Q: What does VASP (PBEsol with hybrid band edges) give for GaSb, doped with 10^20.28 cm⁻³ Be, grown at 550 °C with anion share 0.65 and 10^−0.5 bar of hydrogen, annealed at 550 °C?
A: The log₁₀ of the valence-band hole concentration in cm⁻³ is 20.28, the log10 of the compensating charge density in cm⁻³ is 17.11, the decimal logarithm of the solubility in atoms per cubic centimetre is 19.73 and the supersaturation Δμ is 0.268 eV.

Task: estimate the RPBE result for the (011) surface of LaThNi2Cu2 [Imm2].
Answer: energy of nitrogen adsorption with the revised Perdew–Burke–Ernzerhof (RPBE) functional -1.01 eV

Task: estimate the r2SCAN+rVV10 result for the (001) surface of AlOCl [Pmmn].
Answer: semilocal IP 8.20 eV and electron affinity (semilocal DFT) 1.39 eV

Task: estimate the r2SCAN+rVV10 result for K2NiAs2 [Cmcm].
Answer: ΔEf -0.53 eV/atom